| Crystal | Case | Functional | Remark | Result |
|---|---|---|---|---|
| interstitial H near the interface of Si3N4 on Si(111) | 3.3 Å into the amorphous Si3N4 from interface 1, bonded to 1 N at charge +1, bonded to 1 Si at charge -1 | TASK | one site in one model; the same calculation in HSE06 missed its lab check | (+1/-1) charge transition level above the Si VBM 0.81 eV |
| regular Si-Si bond near the interface of SiO2 on Si(001) under 1.5% biaxial compression | site bonded to 1 O + 3 Si, 1.5 Å into Si from interface 1 | HSE06 | one site in one model; one charge is only metastable; a lower state of another sort isn't counted; this method missed its lab check | (+2/0) charge transition level above the Si VBM -0.60 eV; EC − Et (+2/0, Si) 1.55 eV; E(+2/0) − EV, with EV of amorphous SiO2 2.94 eV; E_CBM(a-SiO2) − ε(+2/0) 4.54 eV |